DFT results

ZrGa3 [I4/mmm], (100) surface, 3.9 Å film | GGA-PBE | mean NN distance: 2.693 Å | height difference between the highest and lowest nuclei in the film: 2.060 Å | closest atom–atom distance: 2.653 Å
rhombohedral Se2SnZn [#160], two-dimensional crystal, thickness of 4 layers | PBE+D3(BJ) | mean NN distance: 2.564 Å | z_max − z_min of the atomic positions: 28.38 Å | mean interlayer distance: 7.832 Å
rhombohedral SSb2Te2 [#160], two-dimensional crystal, thickness of 2 layers | PBE+D3(BJ) | mean NN distance: 2.899 Å | z_max − z_min of the atomic positions: 16.83 Å | mean interlayer distance: 9.694 Å
(11-20) trigonal Cd2Te3Zn surface [#156], 9.2 Å slab | GGA-PBE | mean NN distance: 2.732 Å | height difference between the highest and lowest nuclei in the film: 7.578 Å | closest atom–atom distance: 2.628 Å